Computed values

## Ce3Ni2Ga2 (Pbcm)
DFT-r2SCAN results
mean Bader basin volume (Ce): 22.6 Å³
mean Bader basin volume (Ni): 17.2 Å³
mean Bader basin volume (Ga): 21.9 Å³

## YMg4Ga2 (P4_2/mnm)
DFT-r2SCAN results
mean Bader basin volume (Mg): 9.9 Å³